First-principles data

## Al(CH$_{2}$CHCH$_{2}$)(C$_{2}$H$_{5}$)$_{2}$(ads) on NiAl(110) with Al/Ni termination
rev-vdW-DF2 results
zero-point energy change on adsorption: -0.02 eV
net Bader charge on the adsorbate: -0.30 e
work function change on adsorption (one adsorbate per 0.94 nm²): -0.54 eV
highest harmonic wavenumber of the adsorbate: 3063 cm-1

## AlHBr$_{2}$(ads) on Al$_{3}$Sc(111) with Al/Sc termination
rev-vdW-DF2 results
remark: some starts fell apart, so it may be short-lived
zero-point energy change on adsorption: 0 eV
net Bader charge on the adsorbate: -0.91 e
work function change on adsorption (one adsorbate per 1.16 nm²): 0.32 eV
highest harmonic wavenumber of the adsorbate: 1864 cm-1

## HCOOH adsorbed on Rh(111)
rev-vdW-DF2 results
remark: some starts fell apart, so it may be short-lived
zero-point energy change on adsorption: 0.01 eV
net Bader charge on the adsorbate: -0.02 e
work function change on adsorption (one adsorbate per 1.01 nm²): -0.65 eV
highest harmonic wavenumber of the adsorbate: 3004 cm-1

## Al(CH$_{3}$)I$_{2}$ on the Al-terminated (110) surface of Al$_{3}$Ta
rev-vdW-DF2 results
zero-point energy change on adsorption: 0.01 eV
net Bader charge on the adsorbate: -0.81 e
work function change on adsorption (one adsorbate per 1.4 nm²): 0.35 eV
highest harmonic wavenumber of the adsorbate: 3001 cm-1

## H2 adsorbed on Ir(111)
rev-vdW-DF2 results
zero-point energy change on adsorption: 0.02 eV
net Bader charge on the adsorbate: -0.01 e
work function change on adsorption (one adsorbate per 1.03 nm²): -0.03 eV
highest harmonic wavenumber of the adsorbate: 4254 cm-1

## Cu(hfac)(vtms) adsorbed on Al-terminated θ-CuAl2(001), hfac: hexafluoroacetylacetonate, vtms: vinyltrimethylsilane, SiC5H12
rev-vdW-DF2 results
zero-point energy change on adsorption: -0.05 eV
net Bader charge on the adsorbate: -2.38 e
work function change on adsorption (one adsorbate per 1.83 nm²): 0.18 eV
highest harmonic wavenumber of the adsorbate: 3091 cm-1

## HBr adsorbed on Si-terminated tetragonal WSi2(112)
rev-vdW-DF2 results
zero-point energy change on adsorption: 0.02 eV
net Bader charge on the adsorbate: -0.09 e
work function change on adsorption (one adsorbate per 1.24 nm²): 0.25 eV
highest harmonic wavenumber of the adsorbate: 2046 cm-1

## HCN adsorbed on Sc/Si-terminated ScSi(010) (axes c < a < b)
rev-vdW-DF2 results
zero-point energy change on adsorption: 0.04 eV
net Bader charge on the adsorbate: -1.09 e
work function change on adsorption (one adsorbate per 1.16 nm²): 0.41 eV
highest harmonic wavenumber of the adsorbate: 2844 cm-1

## SiH$_{3}$OC(CH$_{3}$)(CHC(CH$_{3}$)(O)) adsorption on Co/Si-terminated CoSi(100)
rev-vdW-DF2 results
remark: a lower, chelated state may have been missed
zero-point energy change on adsorption: -0.03 eV
net Bader charge on the adsorbate: -0.85 e
work function change on adsorption (one adsorbate per 1.17 nm²): -0.44 eV
highest harmonic wavenumber of the adsorbate: 3066 cm-1

## CH$_{2}$CHCCH adsorbed on the Mo (110) facet
rev-vdW-DF2 results
zero-point energy change on adsorption: -0.01 eV
net Bader charge on the adsorbate: -1.53 e
work function change on adsorption (one adsorbate per 1.12 nm²): -0.46 eV
highest harmonic wavenumber of the adsorbate: 3046 cm-1

## CH$_{3}$NH$_{2}$ on the Si-terminated (111) surface of NiSi$_{2}$
rev-vdW-DF2 results
zero-point energy change on adsorption: 0.09 eV
net Bader charge on the adsorbate: 0.00 e
work function change on adsorption (one adsorbate per 1.15 nm²): -1.04 eV
highest harmonic wavenumber of the adsorbate: 3333 cm-1

## HI adsorbed on N/Ti-terminated TiN(100)
rev-vdW-DF2 results
zero-point energy change on adsorption: 0.03 eV
net Bader charge on the adsorbate: -0.04 e
work function change on adsorption (one adsorbate per 1.07 nm²): -0.11 eV
highest harmonic wavenumber of the adsorbate: 2029 cm-1

## SiClF$_{3}$ adsorbate on a Si/Ti-terminated (131) slab of C54-type TiSi$_{2}$ (bulk axes a < b < c)
rev-vdW-DF2 results
zero-point energy change on adsorption: 0.02 eV
net Bader charge on the adsorbate: -0.07 e
work function change on adsorption (one adsorbate per 1.11 nm²): -0.34 eV
highest harmonic wavenumber of the adsorbate: 972 cm-1

## H$_{2}$O/γ-TiAl(110) (Al-terminated)
rev-vdW-DF2 results
zero-point energy change on adsorption: 0.07 eV
net Bader charge on the adsorbate: -0.12 e
work function change on adsorption (one adsorbate per 1.37 nm²): -0.29 eV
highest harmonic wavenumber of the adsorbate: 3538 cm-1

## Al(C2H5)F2 adsorbed on Al/Co-terminated CoAl(110)
rev-vdW-DF2 results
zero-point energy change on adsorption: 0.01 eV
net Bader charge on the adsorbate: -0.37 e
work function change on adsorption (one adsorbate per 0.91 nm²): -0.01 eV
highest harmonic wavenumber of the adsorbate: 2979 cm-1

## adsorbed cyclo[CH(CH$_{3}$)CH$_{2}$CH$_{2}$CH$_{2}$CH$_{2}$] on the Si-terminated PtSi(011) surface (axes b < a < c)
rev-vdW-DF2 results
zero-point energy change on adsorption: 0 eV
net Bader charge on the adsorbate: -0.06 e
work function change on adsorption (one adsorbate per 1.58 nm²): -0.10 eV
highest harmonic wavenumber of the adsorbate: 2993 cm-1

## H$_{2}$O adsorbed on the Ru (10$\bar{1}$1) facet
rev-vdW-DF2 results
zero-point energy change on adsorption: 0.07 eV
net Bader charge on the adsorbate: 0.04 e
work function change on adsorption (one adsorbate per 0.93 nm²): -0.58 eV
highest harmonic wavenumber of the adsorbate: 3639 cm-1

## Al(CH$_{3}$CH(CH$_{2}$)CH$_{3}$)3/IrAl(110) (Al/Ir-terminated)
rev-vdW-DF2 results
zero-point energy change on adsorption: -0.16 eV
net Bader charge on the adsorbate: 0.16 e
work function change on adsorption (one adsorbate per 1.79 nm²): -0.37 eV
highest harmonic wavenumber of the adsorbate: 3025 cm-1

## SiF$_{3}$I on the Si-terminated (10$\bar{1}$2) surface of NbSi$_{2}$
rev-vdW-DF2 results
zero-point energy change on adsorption: 0.01 eV
net Bader charge on the adsorbate: -0.04 e
work function change on adsorption (one adsorbate per 1.53 nm²): -0.20 eV
highest harmonic wavenumber of the adsorbate: 945 cm-1

## SiCl$_{2}$ adsorbed on the W (110) facet
rev-vdW-DF2 results
remark: some starts fell apart, so it may be short-lived
zero-point energy change on adsorption: 0.03 eV
net Bader charge on the adsorbate: -0.64 e
work function change on adsorption (one adsorbate per 1.14 nm²): -0.17 eV
highest harmonic wavenumber of the adsorbate: 402 cm-1

## cyclo[CH(SiCl$_{3}$)CHCHCHCH](ads) on CoSi$_{2}$(111), Si-terminated
rev-vdW-DF2 results
zero-point energy change on adsorption: 0.01 eV
net Bader charge on the adsorbate: -0.07 e
work function change on adsorption (one adsorbate per 1.12 nm²): -0.50 eV
highest harmonic wavenumber of the adsorbate: 3136 cm-1

## Si$_{2}$H$_{6}$ on Si-terminated TiSi(210) (b < c < a setting)
rev-vdW-DF2 results
remark: an adsorbate has partly split
zero-point energy change on adsorption: 0.05 eV
net Bader charge on the adsorbate: -0.78 e
work function change on adsorption (one adsorbate per 0.97 nm²): 0.37 eV
highest harmonic wavenumber of the adsorbate: 2078 cm-1

## CH$_{3}$CH$_{2}$CH$_{3}$ on Si-terminated HfSi(210) (b < c < a setting)
rev-vdW-DF2 results
zero-point energy change on adsorption: 0.01 eV
net Bader charge on the adsorbate: -0.06 e
work function change on adsorption (one adsorbate per 1.07 nm²): -0.42 eV
highest harmonic wavenumber of the adsorbate: 3011 cm-1

## Mo$_{2}$N(001) slab (β phase, Mo/N termination) with N$_{2}$ adsorbed
rev-vdW-DF2 results
zero-point energy change on adsorption: 0.06 eV
net Bader charge on the adsorbate: -1.32 e
work function change on adsorption (one adsorbate per 1.08 nm²): 0.29 eV
highest harmonic wavenumber of the adsorbate: 1045 cm-1